DFT results

Q: What does r2SCAN meta-GGA give for Mg8Ag2Au (C2/m)?
A: The R(450 nm) is 78 %, the R(550 nm) is 80 %, the R(633 nm) is 80 % and the R(650 nm) is 79 %.

Q: What does r2SCAN meta-GGA give for cubic MgCu4Ga (F-43m) (remark: metallic, and in good metals electrons carry most of the heat)?
A: The Pugh's ratio B/G is 3.39, the longitudinal sound velocity is 4.78 km s⁻¹, the sound velocity vT (shear mode) is 2.20 km s⁻¹, the average sound velocity is 2.48 km s⁻¹, the T_Debye is 311 K and the κ_min is 0.91 W/m·K.

Q: What does r2SCAN meta-GGA give for orthorhombic barium hydrosulfide (Pnma)?
A: The shortest H–S bond length is 1.34 Å and the shortest Ba–S bond length is 3.19 Å.

Task: estimate the r2SCAN meta-GGA result for monoclinic yttrium oxytungstate.
Answer: effective mass of holes at 14° to the c-axis 4.8 m_0, b-axis hole mass mh,b 5.8 m_0 and hole eff. mass (14° from bc-plane normal) 6.7 m_0